{"compound": "SrGeO3", "space_group": "I4_1/a", "method": "r2SCAN meta-GGA", "formation energy per atom [eV/atom]": -2.45}